First-principles data

Calculations on the reaction (Cp)* → cyclo[CCHCHCHCH]* + H* on Co/Si-terminated CoSi(100) precovered with 15.4 Si per nm² (surface cell area 1.17 nm²) with RPBE//rev-vdW-DF2 (remark: not checked against measurements; the surface itself rearranges; the layer rearranges into a higher form than its reference, and a lower one may exist) yield a reaction energy with each species adsorbed separately of 0.34 eV.

Calculations on the Cl-for-O substitution in amorphous Ga-Zn oxide with 2 Ga to every 1 Zn (O site, d(O–Ga) = 1.83, 1.84 Å and d(O–Zn) = 2.02 Å in the pristine structure, E_F = E_CBM, chemical potentials from ½Cl2 and ½O2) with HSE06 (relaxed in HSE06) (remark: a learned potential made the glass; not checked against measurements; one site in one model; includes a lasting rearrangement of the glass) yield an E^f (q = +1) of 2.22 eV and an E^f (q = -1) of 2.49 eV.

Calculations on an extra Fe atom in OSG (SiCOH) with a methyl group on every Si (averaged over cells with only the lowest-energy site of each counted) with r2SCAN (remark: not checked against measurements; the glass is a bond-switching model) yield a double donor level (2+/+) above E_v of 1.76 eV, a donor level (+/0) above E_v of 3.14 eV and an acceptor level (0/-) above E_v of 4.98 eV.

Calculations on an O atom (bonded to 2 In and 1 Ga; 2.76 Å from the defect) at an O vacancy holding one H (charge -1; as H on metal; the missing O was bonded to 3 Ga; nearest metals Ga at 1.7 Å, Ga at 1.8 Å, Ga at 2.2 Å, In at 3.2 Å and Ga at 3.4 Å) in amorphous In-Ga mixed oxide with a molar In-to-Ga ratio of 1:5 with r2SCAN (remark: such values missed their lab check; a learned potential made the glass; metals trap two of the electrons, and in HSE06 such forms are almost never as stable as charge +1) yield a C_Q (e²qQ/h) of ¹⁷O of 5.15 MHz and a quadrupole asymmetry parameter η of 0.51.

Calculations on an O atom (of a hydroxyl; neighbours Zn at 2.06 Å (which has 4 O), In at 2.11 Å (5 O), Zn at 2.26 Å (5 O); H at 0.978 Å; 0.98 Å from the defect) at interstitial H (charge +1; as a hydroxyl; nearest metals Zn at 2.2 Å, Ga at 2.4 Å, Zn at 2.6 Å, Zn at 2.7 Å and In at 2.7 Å) in amorphous InGaZnO4 cooled from the melt at 270 K/ps (broadening width 1 eV, energies corrected to reproduce the experimental peak in ZnO) with r2SCAN with a full core hole (remark: such values missed their lab check; a learned potential made the glass) yield an O K-edge absorption onset at a cross section of 0.25 Mb of 533.04 eV, an O K-edge XAS intensity-weighted average energy (IWAE, 528–548 eV) of 539.39 eV and an E_peak of the O K-edge absorption (single peak) of 537.8 eV.

With r2SCAN ΔSCF, we obtain for an In atom (neighbours O at 2.06, 2.08, 2.12, 2.12 and 2.39 Å; nearest metal In at 3.10 Å; 2.15 Å from the defect) at an O vacancy (charge +2; the missing O was bonded to 3 In and 1 Ga; nearest metals In at 2.2 Å, In at 2.3 Å, Ga at 2.4 Å, In at 2.5 Å and In at 3.3 Å) in In-Ga-Zn oxide (amorphous, 2:1:1 metal atomic ratio) (remark: not checked against measurements; a learned potential made the glass; without the cell's charged background, about 0.2 eV higher per unit of positive charge) an In 3d core-level binding energy shift relative to the In average in the defect-free film of 0.59 eV.

Calculations on an O atom (bonded to 2 In and 1 Ga; 2.78 Å from the defect) at interstitial H (charge +1; as a hydroxyl; nearest metals Ga at 2.4 Å, In at 2.8 Å, Ga at 2.8 Å, In at 3.0 Å and Ga at 3.1 Å) in amorphous In-Ga mixed oxide with a molar In-to-Ga ratio of 1:2 with HSE06 on r2SCAN geometries (remark: such values missed their lab check; a learned potential made the glass) yield a C_Q (e²qQ/h) of ¹⁷O of 6.18 MHz.

Calculations on the reaction Si-O + HBr → Si-Br + H-O of one molecule with one Si-O bond in borophosphosilicate glass with three B and two P to 14 Si (modelled as Si28B6P4O75) (at one 1.63 Å bond picked as typical, with the attacked Si bonded to 4 O, and the leaving O to 2 Si at an angle of 141° to the bond) with PBE0-D3(BJ) on r2SCAN+rVV10 geometries (remark: the glass is a bond-switching model) yield a theoretical electronic gap of the cell at k = 0 before the gas molecule enters of 7.81 eV, a theoretical reactant-state energy gap of the cell at the Gamma point (molecule alongside) of 7.21 eV, a theoretical Γ-point band gap of the cell at the transition state of 6.72 eV and a theoretical cell bandgap at the Γ point after the reaction of 7.62 eV.

With DD-PBE0 on HSE06 geometries, we obtain for Al on Si's site next to Zr on Si's site in α-quartz SiO2 in P3221 (charge 0, spin 1/2, about C1 symmetry, nucleus: Si with 4 O at 1.60 to 1.62 Å, 4.78 Å from the atom with the most spin) (remark: HSE06, which gave the structure, may spread the hole too far) a Voronoi spin population of the atom of 0.000 electrons.

With HSE06 on r2SCAN+rVV10 geometries, we obtain for monoclinic (P21/c) HfO2 with Y on 12.5% of the cation sites and W on 6.25% of the cation sites (stress-free, one quasi-random Hf26Y4W2O64 cell) (remark: not checked against measurements) an offset of the highest occupied level from that of the polar Pca2_1 phase, aligned at the anions of 0.06 eV and an E_CBM − E_CBM(polar Pca21 phase), aligned at the anions of 0.08 eV.

Calculations on rutile TiO2 with 1 Mg for Ti and 2 Sb for Ti in 16 formula units (lowest arrangement found, stress-free, space group P1, the ideal rutile cell's axes a ≤ b, single domain at 0 K and fixed strain) with PBEsol (remark: the same calculation in r2SCAN+rVV10 missed its lab check; the rutile cell can't hold a distortion that may lower it; a very soft mode makes the permittivity uncertain along one axis; functionals disagree on whether it's polar; the cell is polar, so this may be a frozen ferroelectric's response; undoped rutile TiO2 comes out much too soft) yield an average static dielectric constant of 274, an ε_s along a of 107, a b-axis static k value of 109 and a static permittivity parallel to the c axis of 610.

With TASK, we obtain for V_O–2H complex near the interface of a-HfO2 on a-SiO2 (2.0 Å deep in a-HfO2, measured from interface 1) (remark: one site in one model; the passivant doesn't stay bonded at the defect; the defect moves or rebonds away from this site; an unsure charge correction; the same calculation in HSE06 missed its lab check) an E(+4/+2) − E_V, with E_V of amorphous HfO2 of 1.78 eV.

With PBEsol, we obtain for Sn diffusion in Cu (bulk) (remark: the same calculation in r2SCAN missed its lab check) a total activation energy for diffusion of 1.78 eV.

With LC-ωPBE-D3(BJ)/SMD//B3LYP-D4 with no outer waters and a literature proton hydration energy, we obtain for Ce(H2PO4)2(H2O)6+ = Ce(HPO4)(H2PO4)(H2O)4 + 2 H2O + H+ (aqueous) (ligand, in any protonation state: phosphate) (remark: the same calculation in ωB97M-V/SMD missed its lab check; the method's mean absolute error on like measurements is 4.1 log units) an ionisation constant pKa at 25 °C of 3.6.

With RPBE//r2SCAN+rVV10, we obtain for the reaction Co(HCOO)2* → Co(HCOO)2(g) at the added Co atom (originally bonded to 3 Co) on adatom-bearing Co(0001) (1.31 nm² surface cell) (remark: not checked against measurements; a state may be metastable; its electronic state is in doubt) an energy to desorb the etch product of 1.64 eV.

Calculations on gaseous GaMe2(NHtBu) (name: (tert-butylamido)dimethylgallium) with binary-encounter-Bethe (BEB) theory on Hartree-Fock orbitals with an ωB97M-V threshold (remark: this method missed its lab check) yield a maximum total electron-impact ionization cross section of 21.8 Å².

With r2SCAN+rVV10, we obtain for Br-covered Ru(10-10) at a coverage of 2.2 Br atoms/nm², starting from the clean surface (0.92 nm² surface cell) (remark: from a provisional projection; its electronic state is in doubt; r2SCAN+rVV10's magnetism here may be an artefact) a mean ICOHP per Br-Ru bond, added Br with 2 Ru neighbors of -2.32 eV and a ⟨ICOBI⟩(Br–Ru), added Br, CN_Ru = 2 of 0.38.

Calculations on an O atom (neighbours Ga at 1.84 Å (which has 4 O), Zn at 1.93 Å (4 O), Zn at 2.03 Å (5 O), Zn at 2.04 Å (4 O); 3.05 Å from the defect) at interstitial H (charge -1; as H on metal; nearest metals Zn at 1.7 Å, Zn at 1.8 Å, Zn at 2.9 Å, Zn at 3.0 Å and Ga at 3.1 Å) in amorphous Ga-Zn mixed oxide with a molar Ga-to-Zn ratio of 1:5 with HSE06 on r2SCAN geometries (remark: such values missed their lab check; a learned potential made the glass; usually not the lowest form at this charge) yield a C_Q (e²qQ/h) of ¹⁷O of 2.89 MHz and a quadrupole asymmetry parameter η of 0.75.

Calculations on the Lu-C pair (Lu(Hf)–C(O)) in m-HfO2 (lowest formation energy configuration for each q) with r2SCAN (remark: not checked against measurements) yield a relaxation volume in charge state +2 with the Fermi level at the valence band maximum of 1.5 Å³ and a relaxation volume (charge state +2, electron reservoir at the CBM) of 3.3 Å³.

With r2SCAN+rVV10, we obtain for the band of the skeletal bend at N bonded to two C and two Rh (mixed with the rock of CH3 bonded to N; symmetric Rh-N stretch of N bonded to two C and two Rh; one mode per cell) at the reacting site after the step SiMe3(NMe2) → SiMe3* + NMe2* on clean (111) surface of rhodium (cell area 1.0 nm²) (remark: not checked against measurements; the product may have lower forms) an IR band intensity per simulation cell (electric field along the surface normal) of 0.0 km/mol.

Calculations on a Si atom (in Cl5Si2; bonded to 3 Cl and Si) of reacted Si2Cl6 (split into Cl5Si2 (on P) and Cl (on In)) on pristine InP(110) (coverage = 0.68/nm2) with r2SCAN on r2SCAN+rVV10 geometries (remark: other products may be lower) yield a ground-state Bader charge of Si of 2.07 e, an atoms-in-molecules (AIM) charge on Si with the core vacancy present and its charge counted of 1.37 e and a Bader electrons gained by the adsorbate upon core-hole creation (overestimates the charge transfer) of 0.32.

With harmonic transition-state theory on RPBE//rev-vdW-DF2, we obtain for Hf(NH3)I(a) → Hf(NH3)(a) + I(a) on HfN(100)-Hf/N (remark: a lower minimum than the products' lies just after the saddle) a log10 of the reverse rate constant in s⁻¹ at 300 °C, per site at unit coverages of 12.7.

With PBEsol on HSE06 geometries, we obtain for the F-F pair (F(O)–F(O)) in cubic Y2O3 in Ia-3 (charge -1, spin 1/2, about C1 symmetry, nucleus: F with 4 Y at 2.34 to 2.49 Å and 1 F at 2.49 Å, part of the defect, 2.34 Å from the atom with the most spin) a Voronoi spin population of the atom of 0.005 electrons.

Calculations on a surface N atom (bonded to 2 Si, and to C of the adsorbate; 0.2 Å below the adsorbate-free surface's top heavy atom) beside reacted hexafluorobutadiene (split into C2F3 (on N and Si), C2F2 (on N and Si) and F (on Si)) on clean β-Si3N4(0001) surface (coverage = 0.67/nm2) with r2SCAN+rVV10 (remark: the surface is metastable, as it has a lower form; other products may be lower) yield a N-Si bond length (min) of 1.87 Å, a largest bonded N–Si distance of 1.88 Å and a surface–adsorbate N–C bond length of 1.28 Å.

Calculations on a Ga atom (bonded to 5 O at 1.89 to 2.01 Å) in amorphous Ga-Zn mixed oxide with a molar Ga-to-Zn ratio of 5:1 (pristine structure from quench run 4) with r2SCAN with semicore states (remark: such values missed their lab check; a learned potential made the glass) yield a C_Q (e²qQ/h) of ⁷¹Ga of -17.6 MHz.

With DD-PBE0 on HSE06 geometries, we obtain for Ni on the Al site in AlN (q = -1, S = 1, approx. Cs point group) a total net spin on aluminum atoms of 0.04 electrons, a total net spin on nitrogen atoms of 0.26 electrons and a total net spin on nickel atoms of 1.71 electrons.

With RPBE, we obtain for a Si dangling bond (backed by two Si and one Ge, a centre of the Pb family) near the interface of SiO2 on Si0.75Ge0.25(001) with the in-plane lattice parameter of the Si0.75Ge0.25 fixed to that of Si (0.9 Å into the Si0.75Ge0.25 from interface 1, total charge 0, reaction: Si-H + H2S → Si-SH + H2) (remark: one path at one site in one model; the reactants have a lower arrangement; not checked against measurements) an energy barrier from the initial state to the transition state of 1.05 eV.

With LAK on r2SCAN geometries, we obtain for 3C-SiC (F-43m) with O on 3.12% of the C sites (1.5×10²¹ cm⁻³) (periodic array of neutral dopants, at the undoped r2SCAN lattice, site symmetry 3m, no spin-orbit coupling) (remark: the same calculation in HSE06 missed its lab check; another form is close in energy, and other methods may prefer it) a m*_opt (undoped host, rigid bands, same electron concentration) of 0.419 m0 and an unscreened Drude plasma frequency of the pure host with equivalent rigid-band electron doping of 3.15 eV.

Calculations on a free-standing (001) film of 2 cation layers cut from antipolar orthorhombic (Pbca) Hf0.5Zr0.5O2 (indexed on a 10.0 × 5.2 × 5.1 Å cell, Hf and Zr in alternate planes, bare) with one-shot HSE06 on r2SCAN+rVV10 orbitals and geometries (remark: not checked against measurements; the film left that phase as it relaxed, and what it became depends on the search; the k-mesh can miss a band edge) yield an ionisation energy (mean of both faces) of 8.88 eV, a mean electron affinity of the two faces of 2.55 eV and a theoretical E_gap (counting any surface states) of 6.33 eV.

Calculations on a single Sn atom adsorbed on clean GaN(10-10) with r2SCAN+rVV10 yield a nearest N neighbor distance at the minimum-energy binding site of 2.18 Å, a height above the topmost atom of the clean surface at the most stable adsorption site of 1.93 Å, a Bader charge in the most favourable adsorption site of 0.61 e and an absolute Hirshfeld spin moment of the adatom at its most stable site of 0.00 μB.

With HSE06 on r2SCAN+rVV10 geometries, we obtain for 2H-MoSe2 (space group P63/mmc) doped with 2.0×10²¹ cm⁻³ antimony occupying 6.25% of the selenium sites (ordered uncharged dopants in a bulk layered crystal, r2SCAN+rVV10-optimized lattice of the undoped material, spin-orbit effects ignored) (remark: this method missed its lab check) a rigid-band optical effective mass of the undoped host along the c axis at the same hole density of 1.57 m0 and an optical effective mass in the plane normal to c of the pure host with the Fermi level rigidly shifted to give the same hole density of 0.816 m0.

With ωB97X-D3(BJ), we obtain for the gas-phase addition Mo((CH3)3CN)2Cl2 + HCl → Mo((CH3)3CNH)((CH3)3CN)Cl3 an entropy change of the reaction at 298 K and 1 bar of -153.7 J/(mol K) and a change in zero-point energy on reaction of 17.4 kJ mol⁻¹.